DFT results

TiUI6 (C2/m) by r2SCAN+U+rVV10 => B/G 1.69, longitudinal sound velocity 2.00 km s⁻¹, transverse wave speed c_T 1.15 km s⁻¹, average sound velocity 1.28 km s⁻¹, Debye temperature 110 K, amorphous limit of the lattice thermal conductivity 0.20 W/mK
PtNiZr2 (P21/m) by r²SCAN (remark: metallic, and in good metals electrons carry most of the heat) => B/G 3.42, longitudinal sound velocity 4.73 km s⁻¹, transverse wave speed c_T 2.17 km s⁻¹, average sound velocity 2.44 km s⁻¹, Debye temperature 278 K, amorphous limit of the lattice thermal conductivity 0.74 W/mK
AgSb4Se7 (P-3m1) by r2SCAN+rVV10 (remark: metallic, and in good metals electrons carry most of the heat) => B/G 2.14, longitudinal sound velocity 3.19 km s⁻¹, transverse wave speed c_T 1.71 km s⁻¹, average sound velocity 1.91 km s⁻¹, Debye temperature 193 K, amorphous limit of the lattice thermal conductivity 0.42 W/mK
VYF6 (Fm-3m) by r2SCAN+U => B/G 2.46, longitudinal sound velocity 6.87 km s⁻¹, transverse wave speed c_T 3.53 km s⁻¹, average sound velocity 3.95 km s⁻¹, Debye temperature 454 K, amorphous limit of the lattice thermal conductivity 1.2 W/mK
AlLaCaO4 (I4mm) by r²SCAN => B/G 1.87, longitudinal sound velocity 7.39 km s⁻¹, transverse wave speed c_T 4.13 km s⁻¹, average sound velocity 4.60 km s⁻¹, Debye temperature 597 K, amorphous limit of the lattice thermal conductivity 1.7 W/mK
CsB5O8 (Pnma) by r²SCAN => B/G 1.29, longitudinal sound velocity 5.62 km s⁻¹, transverse wave speed c_T 3.47 km s⁻¹, average sound velocity 3.83 km s⁻¹, Debye temperature 506 K, amorphous limit of the lattice thermal conductivity 1.4 W/mK
Sn2H3CPO3Cl2 (P-1) by r2SCAN+rVV10 => B/G 1.52, longitudinal sound velocity 3.08 km s⁻¹, transverse wave speed c_T 1.82 km s⁻¹, average sound velocity 2.02 km s⁻¹, Debye temperature 239 K, amorphous limit of the lattice thermal conductivity 0.59 W/mK
SmCdTl (P63/mmc) by r²SCAN (remark: metallic, and in good metals electrons carry most of the heat) => B/G 1.68, longitudinal sound velocity 3.34 km s⁻¹, transverse wave speed c_T 1.93 km s⁻¹, average sound velocity 2.14 km s⁻¹, Debye temperature 215 K, amorphous limit of the lattice thermal conductivity 0.46 W/mK